Simulation summary

Calculations on gaseous GeF(OH) (name: fluoro(hydroxo)germanium) with ωB97M-V//ωB97X-D3(BJ) yield a Ge-centred 4p character of the orbital holding the additional electron in the structurally relaxed anion of 85 %, an O-centred 2p character of the orbital holding the additional electron in the structurally relaxed anion of 7 %, a contribution from outside the free atoms' occupied shells to the extra electron's orbital in the optimised anion of 4 % and an RMS radius of the excess-electron orbital in the relaxed anion of 2.2 angstrom. Calculations on gaseous GeMeBr (name: bromo(methyl)germanium) with ωB97M-V//ωB97X-D3(BJ) yield a Ge-centred 4p character of the orbital holding the additional electron in the structurally relaxed anion of 90 %, a Br-centred 4p character of the orbital holding the additional electron in the structurally relaxed anion of 6 % and an RMS radius of the excess-electron orbital in the relaxed anion of 2.0 angstrom. Calculations on gaseous GeH2(OH)2 (name: dihydroxygermane) with ωB97M-V//ωB97X-D3(BJ) (remark: the ion is at best metastable) yield a Ge-centred 4p character of the orbital holding the additional electron in the structurally relaxed anion of 46 %, an O-centred 2p character of the orbital holding the additional electron in the structurally relaxed anion of 25 %, a Ge-centred 4s character of the orbital holding the additional electron in the structurally relaxed anion of 15 %, a H-centred 1s character of the orbital holding the additional electron in the structurally relaxed anion of 4 %, a contribution from outside the free atoms' occupied shells to the extra electron's orbital in the optimised anion of 8 % and an RMS radius of the excess-electron orbital in the relaxed anion of 2.1 angstrom. With ωB97M-V//ωB97X-D3(BJ), we obtain for gaseous GeH(OH)2 (name: hydridodihydroxogermanium) a Ge-centred 4p character of the orbital holding the additional electron in the structurally relaxed anion of 47 %, a Ge-centred 4s character of the orbital holding the additional electron in the structurally relaxed anion of 22 %, a H-centred 1s character of the orbital holding the additional electron in the structurally relaxed anion of 14 %, an O-centred 2p character of the orbital holding the additional electron in the structurally relaxed anion of 14 % and an RMS radius of the excess-electron orbital in the relaxed anion of 1.8 angstrom.